Calculated properties

CaSnP2Se6 in P-1; r2SCAN (remark: without LO-TO splitting); highest zone-center phonon: 477 cm⁻¹
ScAlTe in P4/nmm; r2SCAN+rVV10 (remark: the magnetic order is undecided); largest atomic moment: 0.27 μB; magnetisation: 0.12 T; size of the spin polarisation at Fermi level: 10 %; lead of parallel spins over the best other order: 4 meV per magnetic atom
ThGeTe in I4/mmm; r2SCAN; formation energy: -1.1 eV per atom
Li<sub>2</sub>AgCl<sub>3</sub> in P-3m1; r2SCAN, quasi-harmonic to first order; mean linear thermal expansion at 300 K by r2SCAN: 42.1 10⁻⁶/K; mean Grüneisen parameter at 300 K by r2SCAN: 2.11; thermal pressure coefficient at 300 K by r2SCAN: 4.45 MPa/K